Computed values

When CNH on Al-terminated RuAl(100) is calculated with rev-vdW-DF2, the minimum bond length from adsorbed-species carbon to surface aluminum is 1.99 Å, the minimum bond length from adsorbed-species carbon to surface ruthenium is 2.28 Å, the minimum bond length from adsorbed-species nitrogen to surface aluminum is 2.00 Å, the intramolecular C–N bond length of the adsorbed species is 1.48 Å and the intramolecular N–H bond length of the adsorbed species is 1.03 Å.